First-principles data

Formula	Symmetry	Theory	Result
CeBr2Cl6	C2/c	r2SCAN+rVV10	stiffness matrix element C44 2.2 GPa; stiffness matrix element C55 1.4 GPa; stiffness matrix element C66 0.1 GPa; stiffness matrix element C15 2.0 GPa; stiffness matrix element C25 0.0 GPa; stiffness matrix element C35 -1.9 GPa
MgSnF4	C2/c	r2SCAN meta-GGA	stiffness matrix element C11 138 GPa; stiffness matrix element C12 46.8 GPa; stiffness matrix element C13 69.0 GPa; stiffness matrix element C22 86.0 GPa; stiffness matrix element C23 55.1 GPa; stiffness matrix element C33 117 GPa
Gd5Ir2	C2/c	r2SCAN meta-GGA	stiffness matrix element C11 83.5 GPa; stiffness matrix element C12 47.4 GPa; stiffness matrix element C13 47.9 GPa; stiffness matrix element C22 95.8 GPa; stiffness matrix element C23 55.0 GPa; stiffness matrix element C33 103 GPa
GaTeSe2	P1	r2SCAN+rVV10	stiffness matrix element C24 -2.6 GPa; stiffness matrix element C25 -2.6 GPa; stiffness matrix element C26 5.8 GPa; stiffness matrix element C34 -3.0 GPa; stiffness matrix element C35 3.6 GPa; stiffness matrix element C36 1.3 GPa
HoNi4P2	P42/mnm	r2SCAN meta-GGA	stiffness matrix element C11 267 GPa; stiffness matrix element C12 134 GPa; stiffness matrix element C13 145 GPa; stiffness matrix element C33 295 GPa; stiffness matrix element C44 102 GPa; stiffness matrix element C66 95.3 GPa
CaRh2GeP	I4mm	r2SCAN meta-GGA	stiffness matrix element C11 216 GPa; stiffness matrix element C12 82.7 GPa; stiffness matrix element C13 87.5 GPa; stiffness matrix element C33 166 GPa; stiffness matrix element C44 67.7 GPa; stiffness matrix element C66 95.3 GPa
paradamite (Zn2(AsO4)(OH))	-	r2SCAN meta-GGA	stiffness matrix element C44 32.8 GPa; stiffness matrix element C55 32.6 GPa; stiffness matrix element C66 39.1 GPa; stiffness matrix element C14 0.2 GPa; stiffness matrix element C15 17.6 GPa; stiffness matrix element C16 5.5 GPa
Sc3CoRu2	P4/mmm	r2SCAN meta-GGA	stiffness matrix element C11 240 GPa; stiffness matrix element C12 75.6 GPa; stiffness matrix element C13 76.6 GPa; stiffness matrix element C33 235 GPa; stiffness matrix element C44 45.8 GPa; stiffness matrix element C66 50.6 GPa
ordered Ba0.5Sr2.5Au2	C2/m	r2SCAN meta-GGA	stiffness matrix element C11 41.1 GPa; stiffness matrix element C12 25.5 GPa; stiffness matrix element C13 21.6 GPa; stiffness matrix element C22 45.5 GPa; stiffness matrix element C23 15.6 GPa; stiffness matrix element C33 42.8 GPa
RhSi3P3	P1	r2SCAN meta-GGA	stiffness matrix element C44 114 GPa; stiffness matrix element C55 118 GPa; stiffness matrix element C66 127 GPa; stiffness matrix element C14 11.0 GPa; stiffness matrix element C15 -10.1 GPa; stiffness matrix element C16 14.6 GPa
BaSb2	P21/m	r2SCAN+rVV10	stiffness matrix element C44 25.4 GPa; stiffness matrix element C55 14.2 GPa; stiffness matrix element C66 30.8 GPa; stiffness matrix element C15 -4.0 GPa; stiffness matrix element C25 2.8 GPa; stiffness matrix element C35 -2.7 GPa
W5Mo4	I4/mmm	r2SCAN meta-GGA	stiffness matrix element C11 528 GPa; stiffness matrix element C12 184 GPa; stiffness matrix element C13 185 GPa; stiffness matrix element C33 530 GPa; stiffness matrix element C44 131 GPa; stiffness matrix element C66 132 GPa